DFT results

When an O atom (bonded to 3 Ga; 2.89 Å from the defect) at an O vacancy (charge 0; the missing O was bonded to 3 Ga; nearest metals Ga at 1.4 Å, Ga at 1.6 Å, Ga at 2.6 Å, Ga at 3.3 Å and Ga at 3.3 Å) in amorphous Ga-Zn oxide (Ga:Zn = 5:1) is calculated with r2SCAN (remark: not checked against measurements; a learned potential made the glass; includes a lasting rearrangement of the glass; with the core hole its sign may differ), the ΔEB(O 1s, initial state) with respect to the pristine-film O average is 0.50 eV and the initial-state oxygen 1s core-electron binding energy minus that of the same atom without the defect is -0.34 eV. We ran r2SCAN on an O atom (bonded to 1 In, 1 Ga and 1 Zn; 3.93 Å from the defect) at interstitial H (charge -1; as H on metal; nearest metals Zn at 1.7 Å, In at 1.9 Å, Zn at 2.6 Å, In at 3.2 Å and In at 3.3 Å) in amorphous In-Ga-Zn oxide (In:Ga:Zn = 5:1:3) (remark: not checked against measurements; a learned potential made the glass; usually not the lowest form at this charge; includes a lasting rearrangement of the glass; without the cell's charged background, about 0.2 eV higher per unit of positive charge; with the core hole its sign may differ) and found that its ΔEB(O 1s, initial state) with respect to the pristine-film O average is 0.17 eV and its initial-state oxygen 1s core-electron binding energy minus that of the same atom without the defect is -0.03 eV. When an O atom (bonded to 2 Ga and 1 Zn; 2.86 Å from the defect) at an O vacancy with one H 2.9 Å away (charge -1; as H on metal; the missing O was bonded to 1 In, 1 Ga and 2 Zn; the metals nearest to the vacant site are Ga at 1.7 Å, In at 1.9 Å, Zn at 2.2 Å, Zn at 2.3 Å and In at 3.6 Å) in amorphous InGaZnO_x (In/Ga/Zn molar ratio 3/2/1) is calculated with r2SCAN (remark: not checked against measurements; a learned potential made the glass; it may ionize in a larger cell; metals trap two of the electrons, and in HSE06 such forms are almost never as stable as charge +1; without the cell's charged background, about 0.2 eV higher per unit of positive charge; with the core hole its sign may differ), the ΔEB(O 1s, initial state) with respect to the pristine-film O average is 0.20 eV and the initial-state oxygen 1s core-electron binding energy minus that of the same atom without the defect is -0.10 eV. We ran r2SCAN on an O atom (bonded to 2 In and 1 Ga; 3.99 Å from the defect) at an O vacancy with one H 3.5 Å away (charge -1; as H on metal; the missing O was bonded to 2 In and 1 Ga; the metals nearest to the vacant site are In at 1.7 Å, In at 1.8 Å, In at 2.1 Å, In at 3.0 Å and In at 3.6 Å) in amorphous In-Ga-Zn oxide (In:Ga:Zn = 4:1:1) (remark: not checked against measurements; a learned potential made the glass; it may ionize in a larger cell; metals trap two of the electrons, and in HSE06 such forms are almost never as stable as charge +1; without the cell's charged background, about 0.2 eV higher per unit of positive charge; with the core hole its sign may differ) and found that its ΔEB(O 1s, initial state) with respect to the pristine-film O average is 0.17 eV and its initial-state oxygen 1s core-electron binding energy minus that of the same atom without the defect is 0.03 eV. We ran r2SCAN on an O atom (bonded to 3 In; 2.90 Å from the defect) (the lower in shift of 2 such) at interstitial H (charge -1; as H on metal; nearest metals In at 1.8 Å, In at 2.2 Å, In at 2.8 Å, Ga at 3.6 Å and In at 3.6 Å) in amorphous InGaZnO_x (In/Ga/Zn molar ratio 3/1/1) (remark: not checked against measurements; a learned potential made the glass; the structure isn't a minimum in HSE06; usually not the lowest form at this charge; includes a lasting rearrangement of the glass; without the cell's charged background, about 0.2 eV higher per unit of positive charge; with the core hole its sign may differ) and found that its ΔEB(O 1s, initial state) with respect to the pristine-film O average is -0.47 eV and its initial-state oxygen 1s core-electron binding energy minus that of the same atom without the defect is 0.20 eV. When interstitial H (charge -1) in amorphous InGaZnO_x (In/Ga/Zn molar ratio 2/1/1) is calculated with r2SCAN (remark: not checked against measurements; a learned potential made the glass; without the cell's charged background, about 0.2 eV higher per unit of positive charge; with the core hole its sign may differ; some sites aren't minima in HSE06; some sites include a lasting rearrangement of the glass; most sites probably have a lower form), the initial-state O 1s core-level shift (CLS) in binding energy versus the same atoms in the pristine host, averaged first over O within a 4 Å radius of the defect and then over 32 defect sites is -0.10 eV, the minimum over 32 defect sites of the mean initial-state O 1s core-level binding-energy shift of O atoms within 4 Å of the defect, relative to the same atoms without the defect is -0.21 eV and the defect-induced change in the average initial-state 1s binding energy of the same oxygen atoms within 4 Å of the defect (maximum across 32 sites) is 0.16 eV. We ran r2SCAN on an O atom (bonded to 3 In and 1 Zn; 3.23 Å from the defect) at interstitial H (charge -1; as a hydroxyl; nearest metals Zn at 2.3 Å, Zn at 2.6 Å, In at 2.7 Å, In at 2.7 Å and In at 3.0 Å) in amorphous In-Zn-O with In:Zn = 5:1 (remark: not checked against measurements; a learned potential made the glass; it may ionize in a larger cell; metals trap two of the electrons, and in HSE06 such forms are almost never as stable as charge +1; includes a lasting rearrangement of the glass; without the cell's charged background, about 0.2 eV higher per unit of positive charge; with the core hole its sign may differ) and found that its ΔEB(O 1s, initial state) with respect to the pristine-film O average is -0.13 eV and its initial-state oxygen 1s core-electron binding energy minus that of the same atom without the defect is 0.07 eV. When an O atom (neighbours Zn at 1.95 Å (which has 5 O), In at 2.10 Å (6 O), In at 2.22 Å (5 O), In at 2.35 Å (6 O); 2.48 Å from the defect) at interstitial H (charge -1; as H on metal; nearest metals In at 1.9 Å, In at 2.0 Å, Ga at 3.0 Å, Ga at 3.2 Å and In at 3.4 Å) in amorphous InGaZnO_x (In/Ga/Zn molar ratio 2/3/1) is calculated with r2SCAN (remark: not checked against measurements; a learned potential made the glass; the structure isn't a minimum in HSE06; usually not the lowest form at this charge; without the cell's charged background, about 0.2 eV higher per unit of positive charge; with the core hole its sign may differ), the ΔEB(O 1s, initial state) with respect to the pristine-film O average is -0.13 eV and the initial-state oxygen 1s core-electron binding energy minus that of the same atom without the defect is -0.62 eV. We ran r2SCAN on an O atom (bonded to 2 Ga and 1 Zn; 3.16 Å from the defect) at interstitial H (charge -1; as H on metal; nearest metals Zn at 1.6 Å, Ga at 1.8 Å, Ga at 2.4 Å, Ga at 2.8 Å and Ga at 2.9 Å) in amorphous InGaZnO_x (In/Ga/Zn molar ratio 1/4/1) (remark: not checked against measurements; a learned potential made the glass; usually not the lowest form at this charge; includes a lasting rearrangement of the glass; without the cell's charged background, about 0.2 eV higher per unit of positive charge; with the core hole its sign may differ) and found that its ΔEB(O 1s, initial state) with respect to the pristine-film O average is -0.27 eV and its initial-state oxygen 1s core-electron binding energy minus that of the same atom without the defect is 0.61 eV. When an O atom (bonded to 3 Ga; 3.78 Å from the defect) at interstitial H (charge -1; as a hydroxyl; nearest metals Ga at 2.4 Å, In at 2.8 Å, Ga at 2.9 Å, Ga at 3.1 Å and Ga at 3.4 Å) in amorphous In-Ga-O with In:Ga = 1:2 is calculated with r2SCAN (remark: not checked against measurements; a learned potential made the glass; metals trap two of the electrons, and in HSE06 such forms are almost never as stable as charge +1; without the cell's charged background, about 0.2 eV higher per unit of positive charge; with the core hole its sign may differ), the ΔEB(O 1s, initial state) with respect to the pristine-film O average is 0.84 eV and the initial-state oxygen 1s core-electron binding energy minus that of the same atom without the defect is 0.06 eV. When an O atom (bonded to 2 Ga and 1 Zn; 2.71 Å from the defect) at interstitial H (charge -1; as H on metal; nearest metals Ga at 1.6 Å, Zn at 2.6 Å, Ga at 2.8 Å, Zn at 2.9 Å and In at 3.0 Å) in amorphous InGaZnO_x (In/Ga/Zn molar ratio 1/2/1) is calculated with r2SCAN (remark: not checked against measurements; a learned potential made the glass; usually not the lowest form at this charge; includes a lasting rearrangement of the glass; without the cell's charged background, about 0.2 eV higher per unit of positive charge; with the core hole its sign may differ), the ΔEB(O 1s, initial state) with respect to the pristine-film O average is -0.28 eV and the initial-state oxygen 1s core-electron binding energy minus that of the same atom without the defect is -0.15 eV. We ran r2SCAN on an O atom (bonded to 3 Ga; 3.27 Å from the defect) at interstitial H (charge +1; as a hydroxyl; nearest metals Ga at 2.4 Å, Ga at 2.4 Å, In at 2.8 Å, In at 2.9 Å and Ga at 3.0 Å) in amorphous In-Ga oxide (In:Ga = 1:1) (remark: not checked against measurements; a learned potential made the glass; includes a lasting rearrangement of the glass; without the cell's charged background, about 0.2 eV higher per unit of positive charge; with the core hole its sign may differ) and found that its ΔEB(O 1s, initial state) with respect to the pristine-film O average is 0.18 eV and its initial-state oxygen 1s core-electron binding energy minus that of the same atom without the defect is 0.03 eV. When an O atom (bonded to 2 Ga and 1 Zn; 2.84 Å from the defect) at interstitial H (charge -1; as H on metal; nearest metals Zn at 1.7 Å, Zn at 1.8 Å, Ga at 3.0 Å, Ga at 3.1 Å and Ga at 3.1 Å) in amorphous Ga-Zn-O with Ga:Zn = 1:1 is calculated with r2SCAN (remark: not checked against measurements; a learned potential made the glass; usually not the lowest form at this charge; without the cell's charged background, about 0.2 eV higher per unit of positive charge; with the core hole its sign may differ), the ΔEB(O 1s, initial state) with respect to the pristine-film O average is -0.18 eV and the initial-state oxygen 1s core-electron binding energy minus that of the same atom without the defect is -0.29 eV. When an O atom (bonded to 2 In and 1 Ga; 2.48 Å from the defect) at an O vacancy (charge +2; the missing O was bonded to 4 In; nearest metals In at 2.3 Å, In at 2.3 Å, In at 2.5 Å, In at 2.7 Å and Ga at 3.8 Å) in amorphous In-Ga-O with In:Ga = 2:1 is calculated with r2SCAN (remark: not checked against measurements; a learned potential made the glass; without the cell's charged background, about 0.2 eV higher per unit of positive charge; with the core hole its sign may differ), the ΔEB(O 1s, initial state) with respect to the pristine-film O average is 0.33 eV and the initial-state oxygen 1s core-electron binding energy minus that of the same atom without the defect is 0.49 eV. We ran r2SCAN on an O atom (bonded to 2 In and 2 Zn; 3.70 Å from the defect) at interstitial H (charge +1; as a hydroxyl; nearest metals Zn at 2.4 Å, Zn at 2.5 Å, Zn at 2.5 Å, Zn at 2.7 Å and In at 3.2 Å) in amorphous InGaZnO_x (In/Ga/Zn molar ratio 1/1/4) (remark: not checked against measurements; a learned potential made the glass; without the cell's charged background, about 0.2 eV higher per unit of positive charge; with the core hole its sign may differ) and found that its ΔEB(O 1s, initial state) with respect to the pristine-film O average is 0.52 eV and its initial-state oxygen 1s core-electron binding energy minus that of the same atom without the defect is 0.01 eV. We ran r2SCAN on an O atom (bonded to 1 In and 3 Zn; 3.27 Å from the defect) at an O vacancy (charge 0; the missing O was bonded to 1 In and 2 Zn; nearest metals Zn at 1.6 Å, Zn at 1.6 Å, In at 1.9 Å, Zn at 3.3 Å and Zn at 3.4 Å) in amorphous In-Zn oxide (In:Zn = 1:2) (remark: not checked against measurements; a learned potential made the glass; with the core hole its sign may differ) and found that its ΔEB(O 1s, initial state) with respect to the pristine-film O average is 0.07 eV and its initial-state oxygen 1s core-electron binding energy minus that of the same atom without the defect is 0.06 eV. When an O atom (bonded to 3 In and 1 Zn; 3.54 Å from the defect) at an O vacancy (charge +2; the missing O was bonded to 3 In; nearest metals In at 2.0 Å, In at 2.0 Å, In at 2.2 Å, In at 3.4 Å and In at 3.4 Å) in amorphous In-Zn-O with In:Zn = 2:1 is calculated with r2SCAN (remark: not checked against measurements; a learned potential made the glass; without the cell's charged background, about 0.2 eV higher per unit of positive charge; with the core hole its sign may differ), the ΔEB(O 1s, initial state) with respect to the pristine-film O average is -0.35 eV and the initial-state oxygen 1s core-electron binding energy minus that of the same atom without the defect is -0.38 eV. We ran r2SCAN on an O vacancy holding two H (charge 0) in amorphous In-Ga-Zn oxide (In:Ga:Zn = 2:1:2) (remark: not checked against measurements; a learned potential made the glass; with the core hole its sign may differ; some sites include a lasting rearrangement of the glass) and found that its initial-state O 1s core-level shift (CLS) in binding energy versus the same atoms in the pristine host, averaged first over O within a 4 Å radius of the defect and then over 7 defect sites is 0.02 eV, its minimum over 7 defect sites of the mean initial-state O 1s core-level binding-energy shift of O atoms within 4 Å of the defect, relative to the same atoms without the defect is -0.06 eV, its defect-induced change in the average initial-state 1s binding energy of the same oxygen atoms within 4 Å of the defect (maximum across 7 sites) is 0.14 eV and its spread (1σ) of the initial-state O 1s BE shift among 7 sites, each the average over O atoms within 4 Å of the defect, relative to the same atoms in the defect-free structure is 0.08 eV. When an O atom (bonded to 1 In and 2 Ga; 2.81 Å from the defect) at interstitial H (charge +1; as a hydroxyl; nearest metals Ga at 2.4 Å, In at 2.5 Å, In at 2.5 Å, Zn at 2.7 Å and Ga at 2.9 Å) in amorphous In-Ga-Zn oxide (In:Ga:Zn = 1:3:2) is calculated with r2SCAN (remark: not checked against measurements; a learned potential made the glass; without the cell's charged background, about 0.2 eV higher per unit of positive charge; with the core hole its sign may differ), the ΔEB(O 1s, initial state) with respect to the pristine-film O average is 0.09 eV and the initial-state oxygen 1s core-electron binding energy minus that of the same atom without the defect is -0.02 eV. We ran r2SCAN on an O atom (bonded to 1 In, 1 Ga and 1 Zn; 4.00 Å from the defect) at an O vacancy holding two H (charge 0; as two H on metals; the missing O was bonded to 1 Ga and 3 Zn; nearest metals Ga at 1.6 Å, Zn at 2.1 Å, Zn at 2.2 Å, Zn at 2.7 Å and Zn at 3.4 Å) in amorphous InGaZnO_x (In/Ga/Zn molar ratio 1/3/6) (remark: not checked against measurements; a learned potential made the glass; with the core hole its sign may differ) and found that its ΔEB(O 1s, initial state) with respect to the pristine-film O average is -0.20 eV and its initial-state oxygen 1s core-electron binding energy minus that of the same atom without the defect is -0.05 eV. When an O atom (bonded to 2 In and 1 Ga; to 2 In and 2 Ga without the defect; 2.63 Å from the defect) at an O vacancy (charge +2; the missing O was bonded to 3 Ga; nearest metals Ga at 1.6 Å, Ga at 2.0 Å, Ga at 2.1 Å, In at 2.9 Å and Ga at 3.6 Å) in amorphous In-Ga-O with In:Ga = 1:5 is calculated with r2SCAN (remark: not checked against measurements; a learned potential made the glass; without the cell's charged background, about 0.2 eV higher per unit of positive charge; with the core hole its sign may differ), the ΔEB(O 1s, initial state) with respect to the pristine-film O average is -0.25 eV and the initial-state oxygen 1s core-electron binding energy minus that of the same atom without the defect is -0.56 eV. When an O atom (bonded to 3 In and 1 Ga; 3.92 Å from the defect) at interstitial H (charge -1; as a hydroxyl; nearest metals Ga at 2.3 Å, Ga at 2.4 Å, In at 2.8 Å, In at 3.0 Å and In at 3.1 Å) in amorphous In-Ga oxide (In:Ga = 3:1) is calculated with r2SCAN (remark: not checked against measurements; a learned potential made the glass; it may ionize in a larger cell; metals trap two of the electrons, and in HSE06 such forms are almost never as stable as charge +1; without the cell's charged background, about 0.2 eV higher per unit of positive charge; with the core hole its sign may differ), the ΔEB(O 1s, initial state) with respect to the pristine-film O average is 0.10 eV and the initial-state oxygen 1s core-electron binding energy minus that of the same atom without the defect is 0.06 eV. When an O atom (bonded to 2 In and 2 Zn; 2.67 Å from the defect) at an O vacancy holding one H (charge -1; as H on metal; the missing O was bonded to 2 In and 2 Zn; nearest metals Zn at 1.8 Å, Zn at 2.0 Å, In at 2.3 Å, In at 2.7 Å and Zn at 3.4 Å) in amorphous In-Zn oxide (In:Zn = 1:5) is calculated with r2SCAN (remark: not checked against measurements; a learned potential made the glass; it may ionize in a larger cell; metals trap two of the electrons, and in HSE06 such forms are almost never as stable as charge +1; without the cell's charged background, about 0.2 eV higher per unit of positive charge; with the core hole its sign may differ), the ΔEB(O 1s, initial state) with respect to the pristine-film O average is 0.10 eV and the initial-state oxygen 1s core-electron binding energy minus that of the same atom without the defect is 0.14 eV. We ran r2SCAN on an O atom (bonded to 1 In and 3 Zn; 3.03 Å from the defect) at an O vacancy with one H 3.6 Å away (charge -1; as H on metal; the missing O was bonded to 2 In and 1 Zn; the metals nearest to the vacant site are Zn at 1.4 Å, Ga at 1.5 Å, In at 2.4 Å, Zn at 2.9 Å and Zn at 3.5 Å) in amorphous InGaZnO4 quenched at 3 K/ps (remark: not checked against measurements; a learned potential made the glass; metals trap two of the electrons, and in HSE06 such forms are almost never as stable as charge +1; without the cell's charged background, about 0.2 eV higher per unit of positive charge; with the core hole its sign may differ) and found that its ΔEB(O 1s, initial state) with respect to the pristine-film O average is -0.14 eV and its initial-state oxygen 1s core-electron binding energy minus that of the same atom without the defect is 0.15 eV. We ran r2SCAN on an O atom (bonded to 2 In and 2 Zn; 3.27 Å from the defect) at an O vacancy (charge 0; the missing O was bonded to 3 In and 1 Zn; nearest metals Zn at 1.9 Å, In at 1.9 Å, In at 2.1 Å, In at 2.3 Å and Ga at 3.3 Å) in amorphous InGaZnO_x (In/Ga/Zn molar ratio 2/1/3) (remark: not checked against measurements; a learned potential made the glass; with the core hole its sign may differ) and found that its ΔEB(O 1s, initial state) with respect to the pristine-film O average is 0.22 eV and its initial-state oxygen 1s core-electron binding energy minus that of the same atom without the defect is 0.03 eV. We ran r2SCAN on an O atom (bonded to 4 In; to 3 In and 1 Zn without the defect; 3.39 Å from the defect) at an O vacancy with one H 2.5 Å away (charge -1; as H on metal; the missing O was bonded to 2 In and 2 Zn; the metals nearest to the vacant site are In at 1.6 Å, In at 1.9 Å, In at 2.5 Å, Zn at 2.5 Å and Zn at 2.8 Å) in amorphous In-Ga-Zn oxide (In:Ga:Zn = 5:1:6) (remark: not checked against measurements; a learned potential made the glass; it may ionize in a larger cell; metals trap two of the electrons, and in HSE06 such forms are almost never as stable as charge +1; includes a lasting rearrangement of the glass; without the cell's charged background, about 0.2 eV higher per unit of positive charge; with the core hole its sign may differ) and found that its ΔEB(O 1s, initial state) with respect to the pristine-film O average is -0.28 eV and its initial-state oxygen 1s core-electron binding energy minus that of the same atom without the defect is -0.28 eV. When an O atom (bonded to 3 Ga; 3.70 Å from the defect) at an O vacancy holding one H (charge -1; as H on metal; the missing O was bonded to 3 Ga; nearest metals Ga at 1.7 Å, Ga at 1.9 Å, Ga at 2.1 Å, Ga at 3.1 Å and Ga at 3.3 Å) in Ga2O3 in the amorphous phase is calculated with r2SCAN (remark: not checked against measurements; a learned potential made the glass; metals trap two of the electrons; includes a lasting rearrangement of the glass; without the cell's charged background, about 0.2 eV higher per unit of positive charge; with the core hole its sign may differ), the ΔEB(O 1s, initial state) with respect to the pristine-film O average is 0.53 eV and the initial-state oxygen 1s core-electron binding energy minus that of the same atom without the defect is 0.20 eV. We ran r2SCAN on an O atom (bonded to 4 In; to 3 In without the defect; 3.73 Å from the defect) at two interstitial H from a split H2 (charge 0; as one H on metal and a hydroxyl; the metals nearest to either H are In at 1.9 Å, In at 2.0 Å, In at 2.5 Å, In at 2.6 Å and In at 2.7 Å) in amorphous InGaZnO_x (In/Ga/Zn molar ratio 10/1/1) (remark: not checked against measurements; a learned potential made the glass; with the core hole its sign may differ) and found that its ΔEB(O 1s, initial state) with respect to the pristine-film O average is -0.10 eV and its initial-state oxygen 1s core-electron binding energy minus that of the same atom without the defect is 0.13 eV. We ran r2SCAN on an O atom (bonded to 4 Zn; 3.55 Å from the defect) at an O vacancy (charge +2; the missing O was bonded to 1 In and 3 Zn; nearest metals Zn at 2.3 Å, Zn at 2.3 Å, Zn at 2.5 Å, In at 2.5 Å and Zn at 3.1 Å) in amorphous In-Zn oxide (In:Zn = 1:3) (remark: not checked against measurements; a learned potential made the glass; includes a lasting rearrangement of the glass; without the cell's charged background, about 0.2 eV higher per unit of positive charge; with the core hole its sign may differ) and found that its ΔEB(O 1s, initial state) with respect to the pristine-film O average is 0.40 eV and its initial-state oxygen 1s core-electron binding energy minus that of the same atom without the defect is 0.19 eV.